- Rb2NaRuF6 in Fm-3m: r2SCAN meta-GGA average QTAIM atomic volume of Rb 23.7 Å3, average QTAIM atomic volume of Na 7.6 Å3, average QTAIM atomic volume of Ru 11.9 Å3, average QTAIM atomic volume of F 14.4 Å3
- NaZn(CO3)(OH) in Pc: r2SCAN meta-GGA m*_h,∥c 1.4 m_0, hole effective mass along [010] 3.7 m_0, m_h* normal to the bc plane 28 m_0